Simulation summary

[DFT-HSE06] 4H-silicon carbide, N–vacancy complex (NC–VSi), 4H polytype, charge -1, spin 1, on the hexagonal site of C and the quasi-cubic site of Si, about Cs symmetry, nucleus: C with 4 Si at 1.87 to 1.90 Å, 2.95 Å from the atom with the most spin, mean of 2 alike: ¹³C Fermi contact term a = 6.25 MHz, dipolar part of the ¹³C hyperfine interaction, (A∥ − A_iso)/2 = 2.67 MHz, local spin population from Voronoi analysis = 0.044 electrons, PAW-sphere s spin population of the atom = 0.003 electrons, spin-up minus spin-down p occupation in the atom's PAW sphere = 0.027 electrons